compound  symmetry  method  result
MgTi5N6  C2/m  r2SCAN  hyperbolic bandwidth 0.00 eV; chroma in the L*a*b* color space 44; CIE 1976 lightness (L*) 66; red–green coordinate a* 29; colour coordinate b* 34; minimum principal-axis plasma energy ħω_p,min 4.22 eV
PtCuBi  F-43m  r2SCAN+rVV10  hyperbolic bandwidth 0.00 eV; chroma in the L*a*b* color space 5; CIE 1976 lightness (L*) 75; red–green coordinate a* 3; colour coordinate b* 4; minimum principal-axis plasma energy ħω_p,min 6.38 eV
CuCdSb  F-43m  r2SCAN  hyperbolic bandwidth 0.00 eV; chroma in the L*a*b* color space 8; CIE 1976 lightness (L*) 83; red–green coordinate a* -7; colour coordinate b* -3; minimum principal-axis plasma energy ħω_p,min 4.98 eV
Pt3Pb2Te2  P-3m1  r2SCAN+rVV10  hyperbolic bandwidth 0.00 eV; chroma in the L*a*b* color space 1; CIE 1976 lightness (L*) 81; red–green coordinate a* -1; colour coordinate b* 0.00; minimum principal-axis plasma energy ħω_p,min 3.38 eV
Ca2Zn6Ge3  P-62m  r2SCAN  hyperbolic bandwidth 0.11 eV; chroma in the L*a*b* color space 6; CIE 1976 lightness (L*) 77; red–green coordinate a* 0.00; colour coordinate b* -6; minimum principal-axis plasma energy ħω_p,min 2.19 eV
Mo2BC  Cmcm  r2SCAN+rVV10  hyperbolic bandwidth 0.00 eV; chroma in the L*a*b* color space 1; CIE 1976 lightness (L*) 83; red–green coordinate a* 0.00; colour coordinate b* 1; minimum principal-axis plasma energy ħω_p,min 3.19 eV
AcGaO  R-3m  r2SCAN+rVV10  hyperbolic bandwidth 0.14 eV; chroma in the L*a*b* color space 6; CIE 1976 lightness (L*) 64; red–green coordinate a* -4; colour coordinate b* -5; minimum principal-axis plasma energy ħω_p,min 0.44 eV
CaNi2Ge2  I4/mmm  r2SCAN  hyperbolic bandwidth 0.00 eV; CIE 1976 lightness (L*) 68; minimum principal-axis plasma energy ħω_p,min 5.30 eV